DFT results

* single Cu adatom on Cu(100) under 3% biaxial compressive strain: DFT-PBEsol (remark: not checked against measurements) Ed (hopping, easiest direction) 0.548 eV
* cyclo[C(CH3)(O)CHCHCHCHCH]* → CH3C(O)CHCHCHCHCH* on Mo(110): rev-vdW-DF2 (remark: not checked against measurements) energy of reaction with all species adsorbed separately -0.46 eV
* gas-phase negative ion formation via e⁻ + SiF2Cl2 → SiF2Cl + Cl⁻: CCSD(T)//ωB97X-D3(BJ) (remark: not checked against measurements) 0 K thermochemical limit for the reaction 1.42 eV
* dissociative ionization of gas-phase CoBr(CO)3 by electron impact to give Co(CO)3⁺ + Br + 2e⁻: ωB97M-V//ωB97X-D3(BJ) (remark: not checked against measurements; a ground state's spin is unsure) 0 K thermochemical limit for the reaction 9.90 eV
* isolated Cr⁰–Rh⁰ atom pair, lowest electronic state found, positive if the Rh end is positive: scalar-relativistic r2SCAN electric dipole moment at an internuclear distance of 2 Å -1.02 D
* gaseous Zn(SiH3)2, name: bis(silyl)zinc: B2GP-PLYP-D3(BJ)//ωB97X-D3(BJ) (remark: not checked against measurements) vertical IP 8.73 eV, adiabatic ionization energy (AIE) 8.17 eV, adiabatic electron affinity 0.35 eV, VDE (anion) 1.04 eV
* AlN with 41.7% cation-site In doping in the layered-hexagonal (h-BN-type) phase, layers held planar, stress-free, one quasi-random Al28In20N48 cell: DFT-r2SCAN (remark: not checked against measurements) cell length a 3.468 angstrom, lattice parameter c 4.577 angstrom
* isolated K⁰–Br⁰ atom pair, lowest electronic state found, spin-unrestricted: scalar-relativistic r2SCAN expectation value of the S² operator with the atoms 1.8 Å apart 0.00, expectation value of the S² operator with the atoms 2 Å apart 0.00, expectation value of the S² operator with the atoms 2.2 Å apart 0.00, expectation value of the S² operator with the atoms 2.4 Å apart 0.00
* reaction Al(N(CH3)2)(Me-amd)* → Al(Me-amd)* + N(CH3)2* on Al-terminated θ-CuAl2(001), Me-amd: N,N'-dimethylacetamidinate: RPBE//rev-vdW-DF2 (remark: this method puts whole depositions too far uphill) energy of reaction with all species adsorbed separately 0.10 eV
* Mo(110)/a-SiO2/Mo(110) stack with 1.8 extra O atoms per nm², Si atom (bonded to 4 O at 1.60 to 1.62 Å; 5.2 Å into the amorphous SiO2 from the electrode's outer plane) in a stack: LAK ΔSCF on r2SCAN geometries (remark: atoms' shifts narrowly missed their lab check; one small model of the interface; the stack has a lower, rebuilt form; the shift's zero is unsure by a few tenths of an eV; the frozen core made Si's shifts 12% too large in test molecules) ΔBE(Si 2p) vs. the mean in amorphous SiO2 at 3–5.5 Å from the metal -0.01 eV
* elementary step SiN* → N* + Si* on the (111) surface of NiSi terminated by both Ni and Si: harmonic transition-state theory on optB88-vdW//rev-vdW-DF2 (remark: the same calculation in rev-vdW-DF2 missed its lab check on barriers) lg(k_fwd/s⁻¹) at 200 °C 4.3, lg(k_fwd/s⁻¹) at 300 °C 5.8, lg(k_fwd/s⁻¹) at 400 °C 6.9
* ZnO(0001) (wurtzite, hydroxylated, 5.6 bridging OH/nm²), surface Zn atom (bonded to 3 O, and to Cl of the adsorbate; 1.3 Å below the adsorbate-free surface's top heavy atom) beside intact adsorbed MoO2Cl2, coverage 0.92 per nm²: PBEsol ΔSCF on r2SCAN+rVV10 geometries (remark: its lab check passed, but had no case like this; the slab has an unscreened polarization field; partly dissociated, with a bond stretched by over 18%; the slab's own field lowers the top's lines by roughly 0.2 eV against the substrate's; a bond of the surface opens) Zn 2p3/2 binding energy shift relative to the substrate peak 0.32 eV
* amorphous silicon nitride with excess silicon and 13 at.% incorporated H (SiN:H, simulated as Si52N56H16), one H2O molecule, at one cell's lowest site, centred 2.16 Å from the nearest atom of the undisturbed glass, closest contact H to N 1.86 Å, at rest: r2SCAN+rVV10 (remark: the glass is a bond-switching model; for the intact gas, which may also react with the glass) net Bader charge on the molecule -0.05 e, longest molecular bond length 0.985 angstrom, max. atomic displ. (host atoms) 0.28 angstrom, strain energy of the glass network 0.07 eV
* NaSi6 [#63], r2SCAN structure, axes a < b < c: HSE06 + Boltzmann transport with a constant relaxation time (remark: the same calculation in r2SCAN missed its lab check on Hall coefficients for a constant mean free path; so anisotropic that a polycrystal's value can lie far from the mean) ordinary RH at 295 K (H ∥ a, low-field limit, negative if electron-like) -13.7 ×10⁻¹⁰ m³/C, weak-field ordinary Hall coefficient at 295 K with the magnetic field along the b axis -3.31 ×10⁻¹⁰ m³/C, ordinary part of the weak-field Hall coefficient at 295 K for H//c (RH < 0 if electron-like) -1.78 ×10⁻¹⁰ m³/C, direction-averaged ordinary low-field Hall coefficient RH at 295 K (negative for electrons) -6.27 ×10⁻¹⁰ m³/C
* am-SiO2 with a surface OH concentration of 4.1 per nm², O atom (in Cl2MoO; bonded to Mo) of the adsorbed product of the step O-H* + O-MoOCl3* → (O)2MoOCl2* + HCl (earlier: MoOCl4 binds at O-H and loses Cl as HCl), coverage 0.69 per nm²: r2SCAN ΔSCF on r2SCAN+rVV10 geometries (remark: not checked against measurements; one small patch, and a learned potential made the glass; the surface is metastable, as it has a lower form; the product may have lower forms) O 1s CLS vs. Mo-bonded O in gas-phase MoOCl4 -1.00 eV, initial-state contribution to the O 1s core-level shift relative to O bonded to Mo in gas-phase MoOCl4 -0.40 eV, O 1s final-state shift (screening part only) vs. Mo-bonded O in MoOCl4(g) -0.60 eV
* adsorbed-state dissociation Rh(CH3C(O)CC(CH3)O)* → Rh* + CH3C(O)CC(CH3)O* on RhAl(110) terminated by both Al and Rh: r2SCAN+rVV10//rev-vdW-DF2 (remark: this method puts whole depositions too far uphill) energy of reaction with all species adsorbed separately 0.07 eV
* perovskite compound SrZrO3, (001) film at +1% biaxial strain, space group Pnma, pseudocubic axes a ≤ b: r2SCAN+rVV10 (remark: this method missed its lab check; r2SCAN+rVV10 missed a lab check of how strain shifts anatase's soft mode) soft phonon frequency for polarization along a 135 1/cm, polar soft-mode frequency ωSM along b 135 1/cm, wavenumber of the soft transverse optical phonon polarised along c 116 1/cm, Δε_soft/ε_ion along a 0.21, soft-mode fraction of the ionic dielectric tensor component ε_ion,bb 0.21, soft-mode share of the c-axis lattice permittivity 0.22
* wurtzite gallium mononitride, V(Ga)–H(i) center, charge 0, spin 1, about Cs symmetry, nucleus: Ga with 4 N at 1.88 to 1.99 Å, 3.29 Å from the atom with the most spin, mean of 2 alike: DFT-HSE06 (remark: the isotropic part lacks core polarization) A_iso(⁶⁹Ga) -9.15 MHz, ⁶⁹Ga anisotropic hyperfine parameter b (A∥ = a + 2b) -0.23 MHz
* a free-standing (111) film of 5 cation layers cut from monoclinic (P21/c) HfO2, with 2 × (O replaced by NH) on each face per 49 Å² cell: one-shot HSE06 on r2SCAN+rVV10 orbitals and geometries (remark: not checked against measurements; sensitive to the arrangement of H) ionization energy shift with respect to the bare film (referenced to the bulk band edge, average of both faces) -1.03 eV
* 4H-carborundum, Ir(Si) defect, on the hexagonal site of Si, net spin 1 μB at charge 0 and 2 μB at charge -1: DFT-HSE06 generalised configuration coordinate offset ΔQ between the 0 and -1 charge states 0.70 amu^½ Å, ΔR_max between charge states 0 and -1 0.07 angstrom
* adsorbed H atom on the mixed Al–Sc termination of Al3Sc(111) in the presence of preadsorbed N (13.8 atoms nm⁻²), 1.16 nm² cell: r2SCAN+rVV10//rev-vdW-DF2 (remark: the same calculation in rev-vdW-DF2 missed its lab check on clean surfaces; the surface itself rearranges; the layer rearranges into a lower form than its reference; the layer is metastable) formation energy E_f with respect to gaseous H2 -0.99 eV, adsorption energy difference from the bare surface (positive if weaker) -0.49 eV
* gas-phase reaction SiF3(NHtBu) → SiF3 + NHtBu: PBE0-D3(BJ) (remark: not checked against measurements) bond-breaking enthalpy at 298 K 454.8 kJ mol⁻¹, reaction entropy ΔSr (298 K, 1 bar) 185 J/(mol K)
* bare Si(100) slab with p(2×2) dimer buckling, F atom (in FS; bonded to S) of reacted SF4 (split into FS (on Si) and 3 × F (on Si)), coverage 0.85 per nm²: r2SCAN on r2SCAN+rVV10 geometries (remark: other products may be lower; less sure, as electrons probably drifted into a level that the hole pulls down) Bader charge of F with the core hole (hole charge included) 0.02 e, extra electrons in the adsorbate's Bader volumes with the core hole relative to the ground state (overestimate of charge transfer) 0.51
* dissociative electron ionisation of an isolated AuBr3 molecule giving neutral AuBr2, Br⁺ and 2 outgoing electrons: ωB97M-V//ωB97X-D3(BJ) (remark: not checked against measurements; includes a large, rough spin-orbit shift) 0 K thermochemical limit for the reaction 12.55 eV
* isolated B⁰–As⁰ atom pair, lowest electronic state found, spin-unrestricted: scalar-relativistic r2SCAN number of spin-up minus spin-down electrons with the atoms 0.4 Å apart 0.00, number of spin-up minus spin-down electrons with the atoms 0.45 Å apart 0.00, number of spin-up minus spin-down electrons with the atoms 0.5 Å apart 0.00, number of spin-up minus spin-down electrons with the atoms 0.6 Å apart 0.00, number of spin-up minus spin-down electrons with the atoms 0.7 Å apart 0.00, number of spin-up minus spin-down electrons with the atoms 0.8 Å apart 0.00
* reduced-density amorphous InGaZnO4 (ρ = 4.75 g cm⁻³), O atom (bonded to 2 In, 1 Ga and 1 Zn at 1.91 to 2.27 Å), defect-free, quenched sample 4: HSE06 on r2SCAN geometries (remark: such values missed their lab check; a learned potential made the glass) oxygen-17 quadrupolar coupling C_Q 2.18 MHz
* amorphous In-Ga-Zn-O (In:Ga:Zn = 5:1:3), O atom (bonded to 2 In and 2 Zn; 3.43 Å from the defect) at an O vacancy (charge +2; the missing O was bonded to 2 In and 1 Zn; nearest metals Zn at 2.2 Å, In at 2.3 Å, In at 2.7 Å, Zn at 3.2 Å and In at 3.3 Å): HSE06 on r2SCAN geometries (remark: such values missed their lab check; a learned potential made the glass; the sign means little, as η is near 1) oxygen-17 quadrupolar coupling C_Q -2.15 MHz
* polar orthorhombic (Pca21) ZrO2 with N on 3.12% of the anion sites and compensating vacancies on 1.56% of the O sites, stress-free, Zr32O61N2 cell: HSE06 on r2SCAN+rVV10 geometries (remark: not checked against measurements) theoretical band gap (counting any defect levels) 4.64 eV
* amorphous In-Ga-Zn-O (In:Ga:Zn = 1:1:2), In atom (bonded to 5 O; 2.65 Å from the defect) at interstitial H (charge +1; as a hydroxyl; nearest metals Zn at 2.3 Å, In at 2.6 Å, In at 2.8 Å, Ga at 2.8 Å and Zn at 3.3 Å): HSE06 on r2SCAN geometries (remark: such values missed their lab check, which had only other elements; a learned potential made the glass) ¹¹⁵In quadrupole coupling C_Q (eQV_zz/h) 241 MHz
* ordered Hf0.5Zr0.5O2 [#7], V(Hf) defect, an ordered alloy, in its lowest form at each charge: DFT-r2SCAN (remark: not checked against measurements) (2-/4-) defect level above the top of the valence band 1.08 eV, pressure coefficient of ε(-2/-4) − EV 16 meV/GPa, pressure coefficient of the energy separation from the (-2/-4) level up to the CBM -3 meV/GPa
* rock salt GaN with Si on 12.5% of the cation sites and compensating vacancies on 4.17% of the cation sites, stress-free, one quasi-random Ga40Si6N48 cell: r2SCAN+rVV10 (remark: this method missed its lab check) energy difference from the wurtzite phase, E − E_wurtzite 791.1 meV per formula unit
* gaseous SiH2(py), name: dihydrido(pyridine)silicon: B2GP-PLYP-D3(BJ)//ωB97X-D3(BJ) (remark: not checked against measurements) vertical IP 6.87 eV, adiabatic ionization energy (AIE) 6.28 eV, electron affinity (vertical) 0.28 eV, adiabatic electron affinity 0.65 eV, VDE (anion) 0.89 eV